Simulation summary

With r2SCAN+rVV10, we obtain for SrLa2AlO in P4/mmm an average Sr Bader charge of 1.20 e, an average La Bader charge of 1.12 e, an average Al Bader charge of -1.95 e and an average O Bader charge of -1.48 e. Calculations on tetragonal CrNi6Au in P4/mmm with r2SCAN yield an average Cr Bader charge of 0.86 e, an average Ni Bader charge of -0.05 e and an average Au Bader charge of -0.57 e. With r2SCAN+U, we obtain for monoclinic KMn3FeO8 in Cm an average K Bader charge of 0.88 e, an average Mn Bader charge of 2.02 e, an average Fe Bader charge of 1.93 e and an average O Bader charge of -1.11 e. Calculations on rhombohedral Ba7Nb(BO3)6 in R-3 with r2SCAN yield an average Ba Bader charge of 1.63 e, an average Nb Bader charge of 2.53 e, an average B Bader charge of 2.39 e and an average O Bader charge of -1.57 e. With r2SCAN+rVV10, we obtain for monoclinic C15H11ClO4 in P2_1 an average C Bader charge of 0.23 e, an average H Bader charge of 0.14 e, an average O Bader charge of -1.20 e and an average Cl Bader charge of -0.23 e. Calculations on monoclinic Ba8RhAgAu2 in P2/m with r2SCAN yield an average Ba Bader charge of 0.90 e, an average Rh Bader charge of -2.07 e, an average Ag Bader charge of -1.59 e and an average Au Bader charge of -1.76 e. Calculations on tetragonal K2PI5 in I4mm with r2SCAN+rVV10 yield an average K Bader charge of 0.87 e, an average P Bader charge of 0.41 e and an average I Bader charge of -0.43 e. With r2SCAN, we obtain for Ca2NiIr3Sb4 in P-4m2 an average Ca Bader charge of 1.46 e, an average Ni Bader charge of -0.16 e, an average Ir Bader charge of -1.26 e and an average Sb Bader charge of 0.26 e. Calculations on tetragonal BaIr2Ga2B in P4/mmm with r2SCAN yield an average Ba Bader charge of 1.21 e, an average Ir Bader charge of -0.76 e, an average Ga Bader charge of 0.15 e and an average B Bader charge of 0.01 e. Calculations on hexagonal Y3Sc3IrTe2 in P-62m with r2SCAN yield an average Y Bader charge of 1.33 e, an average Sc Bader charge of 1.19 e, an average Ir Bader charge of -3.86 e and an average Te Bader charge of -1.86 e. With r2SCAN, we obtain for tetragonal Ca2MgAg2 in P4/mbm an average Ca Bader charge of 1.35 e, an average Mg Bader charge of 0.69 e and an average Ag Bader charge of -1.69 e. With r2SCAN, we obtain for hexagonal AuTi3N2 in P6_3/mmc an average Au Bader charge of -1.21 e, an average Ti Bader charge of 1.65 e and an average N Bader charge of -1.87 e.